| formula | space group | case | functional | remark | result | experimental value |
|---|---|---|---|---|---|---|
| La$_{4}$Ga$_{3}$FeO$_{12}$ | P$\bar{1}$, #2 | - | PBEsol | - | magnetic moment 0.2 Bohr magnetons per atom | - |
| MgZrIrCo | P4$_{2}$/mmc, #131 | - | RPA@r²SCAN | - | configurational energy (F$\bar{4}$3m ordering taken as zero) 31.62 meV atom⁻¹ | - |
| Hf$_{5}$Mn$_{4}$Ru | P4/mmm, #123 | - | HISS | doubtful: it relaxed to a cell whose proportions differ from the given one's by over 8% | electronic density of states near the Fermi level (within about 0.2 eV) 0.281 states/eV per atom; spin polarisation in the vicinity of the Fermi level 7.64 %; maximum local spin moment 4.541 μB | - |
| Bi$_{2}$SbAsS$_{6}$Se$_{2}$ | P1, #1 | on the lattice of In2SbAsS6Se2 | HSE06 | - | mean distance to the closest neighbouring atom 2.331 Å; average distance from the Bi site to its 4 nearest neighbors 2.729 Å | - |
| CaMg$_{5}$As$_{4}$ | P$\bar{3}$m1, #164 | +2% biaxial strain in the (0001) plane | LDA | doubtful: the k-points may have missed a band edge, or a crossing of bands | electron effective mass 0.39 m₀ | - |
| MgMn4SeTe4 | R3m | - | PET-OMat-S+D3(BJ) (machine-learned potential) | - | arithmetic mean of the Voigt and Reuss shear moduli 8.34 GPa; Young's modulus (Voigt–Reuss–Hill average) 23.19 GPa; elastic stiffness coefficient c$_{11}$ 49.08 GPa; elastic stiffness coefficient c$_{12}$ 28.44 GPa; elastic stiffness coefficient c$_{13}$ 26.24 GPa; elastic stiffness coefficient c$_{33}$ 56.54 GPa | - |
| TaSn$_{2}$PtTe$_{8}$ | P3m1, #156 | - | HSE06 | doubtful: it includes the strain energy of another functional's geometry | formation enthalpy -0.2 eV atom⁻¹ | - |
| W$_{2}$Ru$_{5}$Ni | Amm2, #38 | +2% biaxial strain in the (001) plane, other dimensions held | r2SCAN | - | mean biaxial stress (tension positive) 13.75 GPa | - |
| Y$_{3}$Ni$_{2}$AuAl$_{3}$ | P$\bar{6}$2m, #189 | - | PBEsol | - | formation enthalpy -0.7 eV atom⁻¹ | - |
| In$_{3}$PAs$_{2}$ | Cm, #8 | - | HSE06 | - | crystallographic density D$_{x}$ 5.284 g/cm3; mean distance to the closest neighbouring atom 2.598 Å | - |
| Mn$_{4}$HgGaC$_{2}$ | P$\bar{6}$m2, #187 | - | MACE-MPA-0 (machine-learned potential) | - | lowest optical phonon frequency at Γ (imaginary shown as negative) 45.55 cm-1 | - |
| Mo3W5 | Im-3m | on the lattice of Nb3W5 | HSE03+SOC | - | calculated band-gap energy 0.0 eV | - |
| COTe | R3m, #160 | +2% uniaxial strain along [11-20], other dimensions held | TASK | - | calculated band-gap energy 4.1 eV | - |
| ordered Hf$_{0.125}$Ti$_{0.875}$O$_{2}$ | P1, #1 | -1% uniaxial strain along [001] | PET-MAD-S 1.6 (machine-learned potential) | - | strain energy E$_{s}$ 0.596 meV atom⁻¹; uniaxial stress (+ tensile, − compressive) -1.651 GPa | - |
| Ir$_{6}$Al$_{5}$Si | Cmmm, #65 | - | BLYP | - | electronic density of states near the Fermi level (within about 0.4 eV) 0.474 states/eV per atom | - |
| Ba$_{2}$Bi$_{2}$Se$_{7}$ | Imma, #74 | - | MACE-MPA-0 (machine-learned potential) | - | compression modulus 40 GPa | - |
| Ru5Ni3 | Cmmm | - | r2SCAN | - | formation enthalpy 0.2 eV atom⁻¹ | - |
| Cd$_{3}$Mg$_{3}$TeS$_{3}$Se$_{2}$ | Cm, #8 | - | r2SCAN | - | cell volume per atom 27 A^3/atom | - |
| Mg$_{4}$La$_{4}$BiAs$_{3}$O$_{2}$ | Amm2, #38 | on the lattice of Mg4La4BiSb3O2 | PBEsol | - | electronic density of states near the Fermi level (within about 0.4 eV) 0.490 states/eV per atom; arithmetic mean of the Voigt and Reuss shear moduli 36.83 GPa; Young's modulus (Voigt–Reuss–Hill average) 88.48 GPa; ν$_{H}$ 0.201; polycrystalline longitudinal sound velocity 4.141 km s⁻¹; polycrystalline transverse sound velocity 2.532 km s⁻¹ | - |
| Sn2Ge5Te7 | R-3m | -2% uniaxial strain along [0001] | r2SCAN | - | avg. transverse strain ε$_{T}$ 0.583 % | - |
| rhombohedral BFO | R3c, #161 | +1.8% shear strain between [1-100] and [11-20] | HSE06 | - | magnetic moment 0.0 Bohr magnetons per atom | BiFeO3 (perovskite): saturation moment per atom 0.01 μB (in a saturating field, 5 K, weak ferromagnetism of canted antiferromagnet, epitaxial film, SQUID magnetometry) |
| C12H14N4O6Zn | P-1 | - | rVV10 | doubtful | m$_{h}$* (harmonic average over directions) 3.099 m₀ | - |
| Ca2HfTi3Ir4 | C222 | - | MACE-MPA-0 (machine-learned potential) | - | arithmetic mean of the Voigt and Reuss shear moduli 32.37 GPa; Young's modulus (Voigt–Reuss–Hill average) 88.53 GPa; ν$_{H}$ 0.367; polycrystalline longitudinal sound velocity 4.014 km s⁻¹; polycrystalline transverse sound velocity 1.838 km s⁻¹; Debye characteristic temperature from elastic data 226.1 K | - |
| Cs2PdH6 | Fm-3m | - | HSE06 | - | calculated band-gap energy 4.4 eV | - |
| SbSe | Imm2, #44 | -4.5% biaxial strain in the (010) plane, other dimensions held | TM | - | calculated band-gap energy 0.0 eV | - |
| Cs$_{4}$Au$_{2}$BiP | Amm2, #38 | - | PET-OMat-S (machine-learned potential) | - | formation enthalpy -0.5 eV atom⁻¹ | - |
| Ti6AlGa2N3 | C2/c | - | PET-OMat-S (machine-learned potential) | - | polycrystalline transverse sound velocity 3.970 km s⁻¹; Debye characteristic temperature from elastic data 554.6 K | - |
| C20H20F6O4PS12 | P-1 | at 1.5 GPa | PBEsol+D3 | - | electronic density of states near the Fermi level (within about 0.4 eV) 0.064 states/eV per atom | - |
| Ru$_{3}$Pt | Imm2, #44 | on the lattice of Ru3Ni | PBEsol | - | compression modulus 480 GPa | - |
| ordered LaPd$_{2}$Ga$_{0.5}$Al$_{1.5}$ | P$\bar{4}$m2, #115 | -3.6% uniaxial strain along [001], other dimensions held | HSE06 | - | calculated band-gap energy 0.0 eV | - |
| CoIn$_{6}$ | P4/mmm, #123 | +2% uniaxial strain along [100], other dimensions held | PBEsol | - | electronic density of states near the Fermi level (within about 0.2 eV) 0.625 states/eV per atom; strain energy E$_{s}$ 2.893 meV atom⁻¹; uniaxial stress (+ tensile, − compressive) 1.822 GPa | - |
| C$_{7}$H$_{7}$N$_{5}$O$_{2}$S | P$\bar{1}$, #2 | at 3 GPa | rVV10 | - | calculated band-gap energy 3.3 eV | - |